According to HSE06, a Cl–vacancy defect pair (ClC–VSi) in 4H-SiC (4H polytype, charge +2, spin 3/2, on the hexagonal site of Si and the quasi-cubic site of C, about Cs symmetry, nucleus: Si with 4 C at 1.84 to 1.89 Å, 1.84 Å from the atom with the most spin, mean of 4 alike) (remark: a state with opposed spins is lower; the ground state is unsure; the isotropic part lacks core polarization) has a ²⁹Si A-tensor principal component of least magnitude of 10.6 MHz, a middle principal silicon-29 HFC value by magnitude of 10.9 MHz and a ²⁹Si A-tensor eigenvalue of greatest magnitude of 11.4 MHz. At the HSE06 level, interstitial Os (Osᵢ) in diamond cubic Si (space group Fd3̄m) (charge +1, spin 1/2, about D2d symmetry, nucleus: Si with 4 Si at 2.33 to 2.36 Å, 4.79 Å from the atom with the most spin, mean of 4 alike) (remark: sensitive to the k-mesh; the isotropic part lacks core polarization) shows a ²⁹Si A-tensor principal component of least magnitude of 4.69 MHz, a middle principal silicon-29 HFC value by magnitude of 4.76 MHz and a ²⁹Si A-tensor eigenvalue of greatest magnitude of 5.80 MHz. According to HSE06, interstitial O in β-Si3N4 (space group P63/m) (charge -1, spin 1/2, about Cs symmetry, nucleus: Si with 4 N at 1.74 Å, 3.06 Å from the atom with the most spin) (remark: this charge is never the stable one; the isotropic part lacks core polarization) has a ²⁹Si A-tensor principal component of least magnitude of -0.34 MHz, a middle principal silicon-29 HFC value by magnitude of -0.39 MHz and a ²⁹Si A-tensor eigenvalue of greatest magnitude of -1.95 MHz.